Calculations on Pd7AgGe2 in I4/mmm with DFT (r2SCAN) yield a Pd 4d electron count per atom (filled states) of 9.3, a barycentre of the filled part of the Pd 4d band referenced to the Fermi energy of -2.87 eV, an Ag 4d electron count per atom (filled states) of 9.8, a barycentre of the filled part of the Ag 4d band referenced to the Fermi energy of -4.16 eV, a Ge 4s electron count per atom (filled states) of 1.4 and a barycentre of the filled part of the Ge 4s band referenced to the Fermi energy of -9.53 eV.
Calculations on Ti2WPt in P4/mmm with DFT (r2SCAN) yield a DOS(E_F) (with SOC) of 0.68 per eV per atom and an E_coh (SOC) of 6.07 eV/atom.
With DFT (r2SCAN), we obtain for Y2Pd4AlSi3 in P-4m2 an Y 4d PDOS at E_F (states/eV/Y atom) of 0.75, a Pd 4d PDOS at E_F (states/eV/Pd atom) of 0.27, an Al 3p PDOS at E_F (states/eV/Al atom) of 0.38 and a Si 3p PDOS at E_F (states/eV/Si atom) of 0.43.
With DFT (r2SCAN), we obtain for Sc4AsSe4 in I4/m a D(E_F) of 0.30 per eV per atom.
With r2SCAN shifted to the HSE06 gap, we obtain for Gd2MnN3 in Immm a refractive index n_a at 589 nm of 4.00, a refractive index n_b at 589 nm of 3.53 and a n_c(589 nm) of 3.05.
Calculations on 193Ir Mössbauer spectroscopy of LaIr4Ge2 in P42/mnm with DFT (r2SCAN) yield an Ir isomer shift δ (vs. Ir metal) of -0.46 mm/s.
Calculations on TaCoAu in I4mm with DFT (r2SCAN) yield a Ta 5d PDOS at E_F (states/eV/Ta atom) of 0.30, a Co 3d PDOS at E_F (states/eV/Co atom) of 0.15 and an Au 5d PDOS at E_F (states/eV/Au atom) of 0.029.
Calculations on Ti2Rh2BiSb in Pm with DFT (r2SCAN) yield an enthalpy of formation of -0.77 eV/atom.
Calculations on Bi2In3O8 in C2/m with DFT (r2SCAN) (remark: metallic, and in good metals electrons carry most of the heat) yield a bulk/shear modulus ratio of 3.76, a longitudinal speed of sound of 4.62 km/s, a S-wave velocity V_S of 2.05 km/s, an average sound velocity of 2.31 km/s, a Debye temperature of 282 K and a κ_min of 0.81 W m⁻¹ K⁻¹.
With r2SCAN+U, we obtain for Hg5CrO6 in C2/c an electron mass parallel to the b-axis of 0.26 m₀, an electron effective mass at 8° from the a axis of 0.34 m₀ and an electron effective mass at 8° from the normal to the ab plane of 1.9 m₀.
With DFT (r2SCAN), we obtain for La3Au2N in Cmcm an imaginary part of the interband dielectric function at 0.5 eV of 53, an imaginary part of the interband dielectric function at 0.75 eV of 38, an imaginary part of the interband dielectric function at 1 eV of 33, an imaginary part of the interband dielectric function at 1.25 eV of 26, an imaginary part of the interband dielectric function at 1.5 eV of 16 and an imaginary part of the interband dielectric function at 2 eV of 8.6.
With r2SCAN+rVV10, we obtain for Hg3CdSe4 in I-42m an elastic stiffness constant C11 of 58.9 GPa, an elastic stiffness constant C12 of 44.8 GPa, an elastic stiffness constant C13 of 47.9 GPa, an elastic stiffness constant C33 of 62.4 GPa, an elastic stiffness constant C44 of 19.8 GPa and an elastic stiffness constant C66 of 20.1 GPa.
Calculations on TiFePtGa in F-43m with DFT (r2SCAN) yield an absolute value of the spin moment μ_S at the Fe site (SOC included) of 2.20 μB.
Calculations on Ta2MoB2 in P4/mbm with DFT (r2SCAN) yield a plasma energy ħω_p of 3.24 eV, a root-mean-square Fermi velocity of 4.81 ×10⁵ m/s, an electrical resistivity times electron MFP of 24.3 ×10⁻¹⁶ Ω m², a smallest principal plasma frequency of 2.99 eV, a max. plasma freq. of 3.68 eV and a product of bulk resistivity and mean free path (ρ_0λ) along the optimal axis of 18.2 ×10⁻¹⁶ Ω m².
With r2SCAN+rVV10, we obtain for Au2Sb2Te in Cmc21 a DOS(E_F) (with SOC) of 0.51 per eV per atom.
Calculations on Ti2VMo2 in R-3m with DFT (r2SCAN) yield a slope of ln(magnetic moment) vs. ln(volume) of 12.7 and an incompressibility K of 171 GPa.